{"compound": "orthorhombic Al3Ga5Sb8", "space_group": "Cmm2", "system": "Sb-site As (next to 3 Al and 1 Ga), substitution level 1/16", "method": "vdW-DF-C09", "remark": "doubtful: it includes the strain energy of another functional's geometry", "ΔE_sub [eV]": -0.46}
{"compound": "orthorhombic BaMg2S3", "space_group": "Immm", "system": "S-site Se (6-fold site), substitution level 1/27", "method": "DFT-r2SCAN", "ΔE_sub [eV]": 0.33}